DFT results

Formula	Space group	System	Functional	Remark	Result
a-InGaZnO (In:Ga:Zn = 3:1:1)	-	Ga atom (with a share of the trapped electrons; neighbours O at 1.92, 1.93 and 1.99 Å; nearest metal In at 2.96 Å; 1.58 Å from the defect) at an O vacancy (charge 0; the missing O was bonded to 2 In and 1 Ga; nearest metals Ga at 1.6 Å, In at 1.9 Å, In at 2.6 Å, In at 3.5 Å and In at 3.7 Å)	r2SCAN	not checked against measurements; a learned potential made the glass; it may ionize in a larger cell; with the core hole its sign may differ	initial-state Ga 1s core-level binding energy shift relative to the Ga average in the defect-free film 0.31 eV; initial-state chemical shift of the Ga 1s XPS binding energy from the same atom's defect-free value -0.01 eV
F-doped amorphous In-Ga-O (one F_O, In:Ga = 1:2)	-	threefold O site in the pristine host, with Ga at 1.84 Å and In at 2.11 and 2.19 Å	HSE06 (relaxed in HSE06)	a learned potential made the glass; not checked against measurements; one site in one model	energy change on filling the oxygen vacancy from ½F2 (charge 0 before and +1 after, Fermi level at the conduction band edge, negative if favourable) -3.81 eV; energy change on filling the oxygen vacancy from ½F2 (charge +2 before and +1 after, Fermi level at the conduction band edge, negative if favourable) -5.33 eV
a-InGaZnO (In:Ga:Zn = 1:3:2)	-	Ga atom (bonded to 4 O; 2.89 Å from the defect) at interstitial H (charge +1; as a hydroxyl; nearest metals Ga at 2.3 Å, Zn at 2.7 Å, In at 2.7 Å, Ga at 2.9 Å and In at 2.9 Å)	LAK on r2SCAN geometries	such values missed their lab check; a learned potential made the glass	C_Q(⁷¹Ga) 12.2 MHz
reaction H2O + SiH2(SiH3)2 → SiH(OH)(SiH3)2 + H2 in aqueous solution	-	1 mol dm⁻³ in pure water, undissociated forms, no explicit solvent	ωB97M-V/SMD//B3LYP-D4	checked against only a few measurements	ΔrG(25 °C) -41.3 kJ mol⁻¹; electronic reaction energy ΔE -28.4 kJ mol⁻¹
loss of O⁻ from WOCl4(AsH3) on gas-phase electron attachment to leave neutral WCl4(AsH3)	-	-	PBE0-D3(BJ)//ωB97X-D3(BJ)	not checked against measurements	thermochemical threshold at 0 K 4.26 eV
methylated amorphous SiO2 (a model of SiOCH), with 2.8 Si-CH3 and 1.4 OH per nm², carrying the product of O-H* + Ru(C6H6)(chd) → O-Ru(C6H6)(chd·H)*	-	H2 adsorbed, A = 1.45 nm² per cell	transition-state theory on optB88-vdW//r2SCAN+rVV10	not checked against measurements; one patch of a glass that a learned potential made; the slab may have a lower form	log10 of the first-order rate constant for molecular desorption in s⁻¹ at 150 °C 12.7; log10 of the first-order rate constant for molecular desorption in s⁻¹ at 250 °C 12.8; log10 of the first-order rate constant for molecular desorption in s⁻¹ at 350 °C 12.8; log10 of the first-order rate constant for molecular desorption in s⁻¹ at 450 °C 12.8
CHOH on the (211) surface of rhodium	-	-	r2SCAN+rVV10//rev-vdW-DF2	the same calculation in rev-vdW-DF2 missed its lab check; some starts fell apart, so it may be short-lived; the slab's lower magnetic state isn't used	formation energy E_f with respect to gaseous CH4, H2O and H2 0.80 eV
3C-SiC	F-43m	oxygen hopping between interstitial positions, path: the lowest for long-range travel, charge 0	r2SCAN	depends on the cell's size; not checked against measurements	lowest principal value of the migration dipole tensor, P_saddle − ⟨P_ground⟩ with the ground state averaged over its orientations (positive when it dilates the lattice) -10.3 eV; ΔP2 (ΔP1 ≤ ΔP2 ≤ ΔP3), principal values of the saddle-point elastic dipole minus the orientation-averaged ground-state dipole, positive = expansive 4.1 eV; largest eigenvalue of ΔPij = Pij(saddle) − ⟨Pij(ground state)⟩ averaged over orientations (positive for lattice expansion) 8.9 eV
second transition state in the aqueous cleavage of the Hf-O bond of Hf(OH)3-OZr(OH)3 (a cluster model of doped or mixed HfO2) by HCl	-	3 further explicit waters, etchant at 1 mol/L, its parts already together, a path on which the metal first binds the new group; at this point: Hf-O breaks	B3LYP-D4/C-PCM	-	interatomic distance r(Hf-O) for the bond to the departing group 3.346 angstrom; magnitude of the imaginary wavenumber 123 cm-1
gaseous Mo(PF3)4⁺	-	doublet, cation of: tetrakis(trifluorophosphine)molybdenum	ωB97X-D3(BJ)	-	Hirshfeld charge on Mo 0.31 e; least positive Hirshfeld charge on one trifluorophosphine ligand 0.16 e; most positive Hirshfeld charge on one trifluorophosphine ligand 0.18 e; Hirshfeld spin density on Mo 0.78; lowest Hirshfeld spin population on one trifluorophosphine ligand 0.02; highest Hirshfeld spin population on one trifluorophosphine ligand 0.09
carbon-containing Σ = 3 (111)[1-10] symmetrical tilt (coherent twin) boundary in face-centred cubic Cu	-	areal solute density 1.51 atoms/nm²	r2SCAN	this method missed its lab check; the solute's site lies off the boundary plane	min. E_seg, E(most stable segregation site) − E(most stable site in bulk Cu) -0.04 eV
Cl-covered Si(001)-2×1, strained by +1.5% in its plane	-	reaction H(g) + Cl* → HCl(g) (abstraction by a radical) at a surface Si atom, 2.44 nm² cell	transition-state theory on HSE06-D3(BJ)//r2SCAN+rVV10 with a ωB97M-V cluster correction	r2SCAN+rVV10 missed its lab check on barriers	log10 of the reaction rate per free site in s⁻¹ from the gas at 1 Torr and 400 °C 2.0; log10 of the reaction rate per free site in s⁻¹ from the gas at 1 Torr and 600 °C 3.0; log10 of the reaction rate per free site in s⁻¹ from the gas at 1 Torr and 800 °C 3.6; log10 of the reaction rate per free site in s⁻¹ from the gas at 1 Torr and 1000 °C 4.0